AlN (aluminum nitride), (S(N) + Hf(Al)) complex, charge +1, spin 1/2, about Cs symmetry, nucleus: Al with 4 N at 1.86 to 1.90 Å, 3.23 Å from the atom with the most spin, mean of 2 alike by HSE06 (remark: the isotropic part lacks core polarization) -> principal ²⁷Al hyperfine value (smallest in size) 3.52 MHz, principal ²⁷Al hyperfine value (middle in size) 4.12 MHz, principal ²⁷Al hyperfine value (largest in size) 6.33 MHz
corundum (aluminium oxide), (Zr(Al) + Hf(Al)) complex, charge +1, spin 1/2, about C3 symmetry, nucleus: Al with 6 O at 1.81 to 1.99 Å, 2.93 Å from the atom with the most spin, mean of 3 alike by HSE06 (remark: the isotropic part lacks core polarization) -> principal ²⁷Al hyperfine value (smallest in size) 3.00 MHz, principal ²⁷Al hyperfine value (middle in size) 3.19 MHz, principal ²⁷Al hyperfine value (largest in size) 4.37 MHz